DFT results

[r2SCAN] ScCoB (space group Pnma, no. 62): formation energy per atom = -0.5 eV/atom
[r2SCAN] EuCuScS₃ (space group P2₁/m, no. 11): volume per atom = 20 A^3/atom
[r2SCAN] NbCoAuZn (space group P4mm, no. 99): unscreened Drude ħω_p = 4.95 eV, minimum unscreened plasma energy over polarizations = 3.57 eV, lowest plasmon energy = 13.36 eV, plasmonic quality factor −ε1/ε2 at 633 nm = 0.13, total solar absorptance of an opaque surface = 39 %, fraction of daylight transmitted by a 10-nm-thick film = 22 %
[HSE06] Ba2HgO2Br2 (space group C2/m): computed electronic band gap = 5.0 eV
[r2SCAN] ZnSc5Se4 (space group I4/m): volume per atom = 20 A^3/atom
[r2SCAN] Pd14ZnAl (space group P4/mmm): computed electronic band gap = 0.0 eV
[r2SCAN] V₂Mn₃CoGa₂ (space group R3m, no. 160): ρλ product along the least favorable axis = 25.0 ×10⁻¹⁶ Ω m², current spin polarization = 75 %
[r2SCAN] Na₂MgS₂ (space group Ibam, no. 72): dNN(Mg–S) = 2.44 Å, dNN(Na–S) = 2.75 Å
[r2SCAN] LiSnF5 (space group C2/c): electron density-of-states effective mass = 0.83 m0, effective conduction band density of states (300 K) = 1.9e+19 cm^-3, ΔE to next CB = 2.12 eV, effective mass of holes = 15 m0, mdh* = 12 m0, effective density of states at the valence band edge at 300 K = 1.1e+21 cm^-3
[r2SCAN+rVV10] ZnAl₂Te₂Se₂ (space group C2, no. 5): elastic stiffness C44 = 34.7 GPa, elastic stiffness C55 = 16.2 GPa, elastic stiffness C66 = 33.2 GPa, elastic stiffness C15 = -2.0 GPa, elastic stiffness C25 = -0.4 GPa, elastic stiffness C35 = -0.3 GPa
[r2SCAN] Sc₄MgHf (space group P4/mmm, no. 123): optical dielectric constant (real part, 633 nm) = -4.1, imaginary permittivity ε″ at 633 nm = 14
[r2SCAN+U] Mn₂Nb₂O₇ (space group C2/m, no. 12): dNN(Nb–O) = 1.83 Å, dNN(Mn–O) = 2.09 Å
[r2SCAN] Ta4Mo3Ir (space group Pmmm): volume per atom = 16 A^3/atom
[r2SCAN] LaMg₂InSn (space group Cmcm, no. 63): average Bader charge of La = 1.26 e, average Bader charge of Mg = 1.14 e, average Bader charge of In = -1.26 e, average Bader charge of Sn = -2.27 e
[r2SCAN] Ca₂Nb₂O₇ (space group C2/m, no. 12): 4d orbital population per Nb atom (occupied states) = 2.6, DOS-weighted average of E − E_VBM over occupied Nb 4d states = -2.75 eV, 2p orbital population per O atom (occupied states) = 5.0, DOS-weighted average of E − E_VBM over occupied O 2p states = -1.48 eV
[r2SCAN+rVV10 shifted to the HSE06 gap] C₆H₁₀N₈O₈Zn₃ (space group P2₁/c, no. 14): static refractive index n(0) = 1.64, high-frequency dielectric constant = 2.68, refractive index at 589 nm = 1.65, long-wavelength birefringence = 0.209, birefringence at 589 nm = 0.219, Abbe value = 54
[r2SCAN+SOC] K₃IF₈ (space group I4/mmm, no. 139): spin splitting of the valence band = 0.00 meV, linear-in-k valence-band spin-splitting parameter = 0.00 eV Å, conduction-band spin-orbit splitting ΔSO = 0.99 eV, conduction-band spin splitting = 0.00 meV, spin-splitting coefficient α for conduction electrons = 0.00 eV Å
[HSE06] CaNiPdO₄ (space group Imma, no. 74): computed smallest direct gap = 1.79 eV
[r2SCAN] YMg₉Au₃ (space group C2/m, no. 12): unscreened Drude ħω_p = 4.66 eV, minimum unscreened plasma energy over polarizations = 4.48 eV, lowest plasmon energy = 10.66 eV, plasmonic quality factor −ε1/ε2 at 633 nm = 0.60, total solar absorptance of an opaque surface = 27 %, fraction of daylight transmitted by a 10-nm-thick film = 24 %
[r2SCAN] SrIrSb (space group Pnma, no. 62): ρλ product along the least favorable axis = 25.3 ×10⁻¹⁶ Ω m²
[r2SCAN+rVV10] Hg₂SIBr (space group C2/m, no. 12): electron density-of-states effective mass = 0.26 m0, effective conduction band density of states (300 K) = 3.3e+18 cm^-3, ΔE to next CB = 0.52 eV, effective mass of holes = 1.5 m0, mdh* = 3.3 m0, effective density of states at the valence band edge at 300 K = 1.5e+20 cm^-3
[r2SCAN+rVV10] C14H14N6O (space group Cc): 2p orbital population per C atom (occupied states) = 2.8, DOS-weighted average of E − E_VBM over occupied C 2p states = -4.30 eV, 1s orbital population per H atom (occupied states) = 0.7, DOS-weighted average of E − E_VBM over occupied H 1s states = -5.93 eV, 2p orbital population per O atom (occupied states) = 4.4, DOS-weighted average of E − E_VBM over occupied O 2p states = -3.39 eV
[r2SCAN] Y₂Ni₄In₃ (space group Cmce, no. 64): plasma frequency = 3.04 eV, Fermi velocity vF (rms) = 3.28 ×10⁵ m/s, bulk resistivity × electron mean free path = 18.7 ×10⁻¹⁶ Ω m², minimum plasma energy ħω_p = 2.82 eV, max. plasma freq. = 3.30 eV, ρλ product along the best axis = 15.6 ×10⁻¹⁶ Ω m²
[r2SCAN] La2Pd4InSn3 (space group P-4m2): unscreened Drude ħω_p = 4.41 eV, minimum unscreened plasma energy over polarizations = 3.76 eV, lowest plasmon energy = 12.35 eV, plasmonic quality factor −ε1/ε2 at 633 nm = 0.42, total solar absorptance of an opaque surface = 41 %, fraction of daylight transmitted by a 10-nm-thick film = 41 %